Calculated properties

At the r2SCAN+U level, Au1 Cu7 Gd1 La23 O48 (Cm) shows a ΔHf of -3.0 eV per atom. According to r2SCAN, In5 Pt3 (R3̄m) has a ΔHf of -0.6 eV per atom. According to r2SCAN, Al4 Co5 Fe1 (P4/mmm) has a ΔHf of -0.5 eV per atom. In the lab, LiF (Fm-3m) shows a formation enthalpy of -145.6 kcal/mol (298 K). At the r2SCAN level, lithium fluoride (Pnma) shows a ΔHf of -3.1 eV per atom. According to r2SCAN, Lu6Y6Ni2CuGa3Ge6 (Pm) has a ΔHf of -0.8 eV per atom. According to r2SCAN, Rb8Zn8Mo12O47(O2) (P1) has a ΔHf of -2.1 eV per atom. According to r2SCAN, Al1 Ni1 O7 Sm3 (P6₃) has a ΔHf of -3.2 eV per atom. According to r2SCAN, CuAlSnS4 (I-4) has a ΔHf of -0.7 eV per atom.